Simulation summary

When the reaction O-BH2* + H2O → O-BH(OH)* + H2 (co-reactant's ligand exchange; following O-H* + BH3 → O-BH2* + H2; the grafted B is bonded to one O of the surface) on α-cristobalite SiO2(101) with 4.9 single silanols per nm² (1.63 nm² cell) is calculated with HSE06-D3(BJ)//r2SCAN+rVV10 with a ωB97M-V cluster correction (remark: r2SCAN+rVV10 missed its lab check on barriers), the barrier height ΔE‡ referenced to the adsorbed reactant state is 1.02 eV, the energy of the activated complex with the isolated reactants taken as zero is 0.14 eV and the reverse barrier from the adsorbed products is 1.54 eV.